tetragonal Li2AgPS4 [I-42m] was studied in optPBE-vdW, where its mh* (harmonic average over directions) equals 1.089 mₑ. monoclinic Bi2S2Te [C2/m] was studied in rVV10 (remark: doubtful: it relaxed to a cell whose proportions differ from the given one's by over 8%), where its mh* (harmonic average over directions) equals 0.587 mₑ, its shear modulus (VRH average) equals 20.53 GPa, its Young's modulus E in the Hill approximation equals 52.05 GPa, its elastic modulus C11 equals 79.04 GPa and its elastic modulus C12 equals 27.47 GPa. Within DFT (r2SCAN), SrMg2As2 [I4/mmm] is found to have a mh* (harmonic average over directions) of 0.435 mₑ. Within r2SCAN+D3(BJ), tetragonal SrAgPO4 [I-4] is found to have a mh* (harmonic average over directions) of 6.653 mₑ. NiNbVO6 [P1] was studied in DFT (PBEsol) (remark: doubtful), where its mh* (harmonic average over directions) equals 1.587 mₑ. Within DFT (r2SCAN), rhombohedral MgSc2SiO6 [R-3] (remark: doubtful) is found to have a mh* (harmonic average over directions) of 2.357 mₑ. Within PBEsol+D3(BJ), monoclinic CsRbAu2Te2Se4 [C2] (remark: doubtful: the gap is so narrow that the bands may be inverted) is found to have a mh* (harmonic average over directions) of 0.468 mₑ. triclinic Al2Ti4O11 [P-1] was studied in DFT (PBEsol), where its mh* (harmonic average over directions) equals 4.134 mₑ. PoGa2S4 [I4/m] was studied in DFT (r2SCAN), where its mh* (harmonic average over directions) equals 0.952 mₑ and its highest Γ-point phonon frequency of the simulation cell equals 401.8 cm^-1. Within GLLB-SC, rhombohedral MgHfSe3 [R-3] is found to have a mh* (harmonic average over directions) of 0.449 mₑ. Within r2SCAN+D3(BJ)-ATM, tetragonal LiLa2AgO2Se2 [P-4m2] is found to have a mh* (harmonic average over directions) of 0.582 mₑ. trigonal LuScCu2O4 [P-3m1] was studied in DFT (PBEsol) (remark: doubtful: two programs disagree under PBEsol), where its mh* (harmonic average over directions) equals 1.802 mₑ. Within EV93, tetragonal Ag2BiGaTe4 [I-4] is found to have a mh* (harmonic average over directions) of 0.544 mₑ. Within r2SCAN+D4+SOC, monoclinic MgSb2F8 [C2/m] is found to have a mh* (harmonic average over directions) of 3.216 mₑ. Within MS2, tetragonal Al2SiTe [I-42d] is found to have a mh* (harmonic average over directions) of 0.294 mₑ. Zr2S3Se [Pm] was studied in rev-vdW-DF2, where its mh* (harmonic average over directions) equals 0.416 mₑ. Within DFT (r2SCAN), LuScSe2O6F2 [Pm] (remark: doubtful) is found to have a mh* (harmonic average over directions) of 2.093 mₑ. orthorhombic RbMgCuSe2 [Cmme] was studied in rev-vdW-DF2 (remark: doubtful), where its mh* (harmonic average over directions) equals 1.216 mₑ. Within DFT (LDA), trigonal Mg3Cd2HgS6 [P3m1] is found to have a mh* (harmonic average over directions) of 0.367 mₑ. monoclinic CaPb2TeO6 [C2/m] was studied in mBJ, where its mh* (harmonic average over directions) equals 1.647 mₑ. In2AlP2As [I-4m2] was studied in DFT (PBEsol), where its mh* (harmonic average over directions) equals 0.158 mₑ, its shear modulus (VRH average) equals 33.54 GPa, its Young's modulus E in the Hill approximation equals 86.60 GPa, its elastic modulus C11 equals 122.8 GPa and its elastic modulus C12 equals 32.14 GPa. orthorhombic ordered Sc0.4Al0.6N [Imm2] was studied in DFT (r2SCAN) (remark: doubtful), where its mh* (harmonic average over directions) equals 4.304 mₑ. orthorhombic Na2H2I3Br [Fmm2] was studied in DFT (r2SCAN) (remark: doubtful), where its mh* (harmonic average over directions) equals 0.746 mₑ. rhombohedral Al4PAs2Sb [R3m] was studied in DFT (PBEsol), where its mh* (harmonic average over directions) equals 0.263 mₑ, its shear modulus (VRH average) equals 37.11 GPa, its Young's modulus E in the Hill approximation equals 94.37 GPa, its elastic modulus C11 equals 124.8 GPa and its elastic modulus C12 equals 43.34 GPa.